## orthorhombic Au14ZnGa (space group Cmmm)
r2SCAN meta-GGA results
maximum ρλ over the transport axes: 11.1 ×10⁻¹⁶ Ω m²

## tetragonal Ca2Ir3PtSn4 (space group P-4m2)
r2SCAN meta-GGA results
maximum ρλ over the transport axes: 37.6 ×10⁻¹⁶ Ω m²

## Y3Cu4Zn2 (space group Amm2)
r2SCAN meta-GGA results
maximum ρλ over the transport axes: 22.0 ×10⁻¹⁶ Ω m²

## tetragonal YScRuSi2 (space group I-4m2)
r2SCAN meta-GGA results
maximum ρλ over the transport axes: 21.9 ×10⁻¹⁶ Ω m²

## monoclinic Ba2IrAu (space group P21/m)
r2SCAN meta-GGA results
maximum ρλ over the transport axes: 36.2 ×10⁻¹⁶ Ω m²

## orthorhombic Fe5IrAl6 (space group Cmmm)
r2SCAN meta-GGA results
maximum ρλ over the transport axes: 33.9 ×10⁻¹⁶ Ω m²

## tetragonal CaY2Mg (space group P4/mmm)
r2SCAN meta-GGA results
maximum ρλ over the transport axes: 43.5 ×10⁻¹⁶ Ω m²

## SrAu2Ga5 (space group C2/m)
r2SCAN meta-GGA results
maximum ρλ over the transport axes: 19.4 ×10⁻¹⁶ Ω m²

## tetragonal Hf2Ni2Ag (space group P4/mbm)
r2SCAN meta-GGA results
maximum ρλ over the transport axes: 16.9 ×10⁻¹⁶ Ω m²

## monoclinic Sc5SiSe5 (space group C2/m)
r2SCAN meta-GGA results
maximum ρλ over the transport axes: 42.1 ×10⁻¹⁶ Ω m²

## orthorhombic Sc2ZrNi3 (space group Cmmm)
r2SCAN meta-GGA results
maximum ρλ over the transport axes: 10.6 ×10⁻¹⁶ Ω m²

## Y2InGa3 (space group Fmmm)
r2SCAN meta-GGA results
maximum ρλ over the transport axes: 22.2 ×10⁻¹⁶ Ω m²

## Sr2AuIn5 (space group Cmcm)
r2SCAN meta-GGA results
maximum ρλ over the transport axes: 39.5 ×10⁻¹⁶ Ω m²

## orthorhombic Mg2NiIn2 (space group Ibam)
r2SCAN meta-GGA results
maximum ρλ over the transport axes: 16.4 ×10⁻¹⁶ Ω m²

## orthorhombic Pd2PtAg5 (space group Pbam)
r2SCAN meta-GGA results
maximum ρλ over the transport axes: 16.7 ×10⁻¹⁶ Ω m²

## hexagonal IrSn (space group P6/mmm)
r2SCAN meta-GGA results
maximum ρλ over the transport axes: 56.5 ×10⁻¹⁶ Ω m²

## Ca2RhO4 (space group Pbam)
r2SCAN meta-GGA results
maximum ρλ over the transport axes: 475 ×10⁻¹⁶ Ω m²
current spin polarization: -100 %

## Hf3Zr3FeAl2 (space group P-62m)
r2SCAN meta-GGA results
maximum ρλ over the transport axes: 37.9 ×10⁻¹⁶ Ω m²

## orthorhombic LaPtAl3 (space group Pnma)
r2SCAN meta-GGA results
maximum ρλ over the transport axes: 51.6 ×10⁻¹⁶ Ω m²

## hexagonal EuCdPb (space group P63mc)
r2SCAN meta-GGA results
maximum ρλ over the transport axes: 176 ×10⁻¹⁶ Ω m²
current spin polarization: 54 %

## tetragonal Ti2Co2IrPtZn2 (space group P-4m2)
r2SCAN meta-GGA results
maximum ρλ over the transport axes: 19.9 ×10⁻¹⁶ Ω m²

## tetragonal Mg2Co5SiB2 (space group P4/mbm)
r2SCAN meta-GGA results
maximum ρλ over the transport axes: 36.1 ×10⁻¹⁶ Ω m²

## hexagonal Nb2Co3Zn (space group P63/mmc)
r2SCAN meta-GGA results
maximum ρλ over the transport axes: 15.5 ×10⁻¹⁶ Ω m²
current spin polarization: 25 %

## hexagonal La3RuAl3Sn2 (space group P-62m)
r2SCAN meta-GGA results
maximum ρλ over the transport axes: 35.2 ×10⁻¹⁶ Ω m²

## tetragonal ScRh2Zn (space group P4/mmm)
r2SCAN meta-GGA results
maximum ρλ over the transport axes: 15.0 ×10⁻¹⁶ Ω m²

## monoclinic Sc6TeSe3 (space group P21/m)
r2SCAN meta-GGA results
maximum ρλ over the transport axes: 46.9 ×10⁻¹⁶ Ω m²
current spin polarization: 7 %

## ZrPd7Sn2 (space group I4/mmm)
r2SCAN meta-GGA results
maximum ρλ over the transport axes: 25.4 ×10⁻¹⁶ Ω m²

## Fe2Zn5 (space group P4/mbm)
r2SCAN meta-GGA results
maximum ρλ over the transport axes: 29.0 ×10⁻¹⁶ Ω m²

## tetragonal La5NSe4 (space group I4/mmm)
r²SCAN+rVV10 results
maximum ρλ over the transport axes: 38.2 ×10⁻¹⁶ Ω m²

## monoclinic CoNiPd4 (space group C2/m)
r2SCAN meta-GGA results
maximum ρλ over the transport axes: 33.7 ×10⁻¹⁶ Ω m²

## SrIrSi3 (space group I4mm)
r2SCAN meta-GGA results
maximum ρλ over the transport axes: 19.6 ×10⁻¹⁶ Ω m²

## TaMnSi (space group P-62m)
r2SCAN meta-GGA results
maximum ρλ over the transport axes: 38.8 ×10⁻¹⁶ Ω m²